r²SCAN-L gives ordered CuS0.5Te0.5 (P-4m2) a V/N of 21 Å³/atom.
DFT (LDA) predicts that Ca3BBiO3 (P63/mmc) has a V/N of 18 Å³/atom.
PET-OMAD-S+D3(BJ) (machine-learned potential) predicts that 2H-SnS2 (P-3m1) has a V/N of 21 Å³/atom.
DFT (LDA) gives Rh3P3I5Cl (P31m) a V/N of 24 Å³/atom.